Simulation summary

Q: What does r2SCAN+SOC give for the (100) surface of PbSn4 (I-4m2) (4.7 Å film) (remark: doubtful: it includes the strain energy of another functional's geometry)?
A: The specific surface energy is 0.5 J m-2.

Q: What does GGA-PBE give for orthorhombic PtAuSn₈ (C222) (remark: without LO-TO splitting)?
A: The highest-frequency Γ mode without LO–TO splitting is 135 cm-1.

Q: What does GGA-PBEsol give for the (001) surface plane of NaCl-type SnSe (thickness t = 8.9 Å)?
A: The mean nearest-neighbour distance is 2.876 angstrom, the distance between the top and bottom atomic planes of the slab is 5.783 angstrom and the shortest nearest-neighbor distance is 2.861 angstrom.

Q: What does GGA-PBE give for a neutral vacancy on the oxygen sublattice (V_O) (next to 2 Al and 2 Y) in rhombohedral YAlO₃ (R32) (40-atom simulation cell)?
A: The computed largest spacing between adjacent energy levels near the Fermi level is 2.671 eV and the computed energy gap between occupied and unoccupied states is 1.217 eV.

Task: estimate the GGA-PBE result for tetragonal Li₂GaPTe (P4/mmm).
Answer: near-Fermi-level density of states (DOS, window half-width ≈ 0.2 eV) 0.262 states/eV per atom

Q: What does GGA-PBE give for TaW2N3 (P-62c)?
A: The a is 5.025 angstrom, the lattice constant c is 5.777 angstrom, the density is 15.53 g/cc, the mean nearest-neighbour distance is 2.212 angstrom and the shortest nearest-neighbor distance is 2.212 angstrom.

Q: What does GGA-PBEsol give for a neutral vacancy on the germanium sublattice (V_Ge) (site 1 of 2) in monoclinic Ti₈Si₅Ge₃ (P2/m) (32-atom simulation cell)?
A: The mean radial shift ⟨Δr⟩ of the defect's first neighbours (negative if inward) is -0.038 angstrom and the largest displacement of a host atom is 0.146 angstrom.

Task: estimate the GGA-PBE result for the (001) surface plane of monoclinic YNbO₄ (P2/c) (thickness t = 5.3 Å).
Answer: mean nearest-neighbour distance 1.924 angstrom, distance between the top and bottom atomic planes of the slab 4.586 angstrom and shortest nearest-neighbor distance 1.827 angstrom

Task: estimate the LAK result for the (010) surface plane of monoclinic PbSO₃ (P2₁/m) (thickness t = 5.4 Å).
Answer: E_vac − E_CBM 2.7 eV

Q: What does PET-OMat-S (machine-learned potential) give for the (110) surface plane of tetragonal Al₂Pd₃ (I4/mmm) (thickness t = 8.7 Å)?
A: The specific surface energy is 1.2 J m-2.

Task: estimate the HSE06@PBE result for an ultrathin sheet of rhombohedral In₂TeSe (R3m) (1L nanosheet) (remark: doubtful).
Answer: ionization potential 5.7 eV

Q: What does GGA-PBEsol give for rhombohedral Pb₅SSe₂Te₂ (R3m)?
A: The formation energy from the elements is -0.5 eV atom⁻¹.

Q: What does GGA-PBE give for chalcopyrite-type ZnSnP₂?
A: The computed E_gap is 0.9 eV.
When it is measured, the band gap is 1.66 eV (298 K, direct).

Q: What does GGA-PBEsol give for the (112̄0) surface plane of delafossite AgAlO₂ (R3̄m) (thickness t = 5.8 Å)?
A: The specific surface energy is 1.3 J m-2.

Q: What does LDA give for Nb substituting for Zr in ZrWC2 (R-3m) (1 in 7) (remark: doubtful: it includes the strain energy of another functional's geometry)?
A: The substitution energy E_sub is 1.1 eV.

Q: What does GGA-PBE give for the (101̄0) surface plane of trigonal AuCuSn₂ (P3̄m1) (thickness t = 14.9 Å)?
A: The near-Fermi-level density of states (DOS, window half-width ≈ 0.2 eV) is 0.419 states/eV per atom.

Q: What does rev-vdW-DF2 give for SnPtSSe3 (C2/m)?
A: The bulk modulus is 39 GPa.

Q: What does r²SCAN give for MgAl3Si8 (R-3m)?
A: The V/N is 18 Å3/atom.

Q: What does GGA-PBEsol give for lanthanum incorporated on the lutetium sublattice (La_Lu) in orthorhombic Lu₂CoAl₈ (Cmmm) (1 in every 6 substituted)?
A: The near-Fermi-level density of states (DOS, window half-width ≈ 0.4 eV) is 0.315 states/eV per atom.

Task: estimate the PBE+D3 result for the (001) surface plane of orthorhombic perovskite LaGaO₃ (thickness t = 11.0 Å) (remark: doubtful: it includes the strain energy of another functional's geometry).
Answer: specific surface energy 1.4 J m-2

Task: estimate the r²SCAN result for a neutral nitrogen interstitial defect (Nᵢ) in hexagonal LuThAl₆ (P6̄m2) (24-atom simulation cell).
Answer: largest displacement of a host atom 0.155 angstrom

Q: What does GGA-PBE give for monoclinic V₂SbTeS (P2₁/m) (remark: doubtful: it includes the strain energy of another functional's geometry)?
A: The formation energy from the elements is -0.5 eV atom⁻¹.

Task: estimate the GGA-PBE result for neutral antisite platinum on the ruthenium sublattice (Pt_Ru) in tetragonal RuPt₄ (I4/mmm) (25-atom simulation cell).
Answer: mean radial shift ⟨Δr⟩ of the defect's first neighbours (negative if inward) 0.033 angstrom and largest displacement of a host atom 0.051 angstrom

Q: What does AM05 give for the (110) surface plane of L10 FePd (thickness t = 9.6 Å)?
A: The net spin moment is 1.7 μB per atom.

Task: estimate the GGA-PBEsol result for hexagonal Ta₂NbP₃ (P6̄2m).
Answer: near-Fermi-level density of states (DOS, window half-width ≈ 0.2 eV) 0.168 states/eV per atom, shear modulus (VRH average) 130.8 GPa, VRH-averaged elastic modulus E 325.1 GPa, C11 301.9 GPa, C12 122.3 GPa and C13 164.9 GPa

Task: estimate the r²SCAN result for Si substituting for B in Li3BN2 (P42/mnm) (1 in 4).
Answer: a 4.711 angstrom, lattice constant c 5.261 angstrom, mean distance between the dopant and its 2 nearest neighbours 1.629 angstrom and relative change in volume per atom 5.892 %

Q: What does GGA-PBEsol give for the (112̄0) surface plane of trigonal Ga₂AlSbAs₂ (P3m1) (thickness t = 6.2 Å)?
A: The E_vac − E_CBM is 4.9 eV.

Task: estimate the PBE+D3(BJ) result for V substituting for Cr in CrO3 (Ama2) (12.5% V).
Answer: M_tot per cell 1.003 μB and highest spin moment of any atom 0.533 μB

Q: What does GGA-PBEsol give for cubic RbNa₃F₄ (Pm3̄m)?
A: The relative permittivity εr (electronic contribution, averaged over directions) is 1.977, the orientationally averaged refractive index in the long-wavelength limit is 1.406 and the birefringence (ne − no) is 0.000.

Task: estimate the r²SCAN result for tetragonal Zn₂Cd₃S₄Te (I4̄m2).
Answer: electron effective mass 0.14 mₑ

Task: estimate the LDA result for the (001) surface plane of tetragonal CuAuSn (I4/mmm) (thickness t = 6.4 Å).
Answer: specific surface energy 1.0 J m-2

Q: What does AM05 give for the (112̄0) surface plane of rhombohedral Ga₃B₂As₄Sb (R3m) (thickness t = 7.7 Å) (remark: doubtful: it includes the strain energy of another functional's geometry)?
A: The specific surface energy is 0.3 J m-2.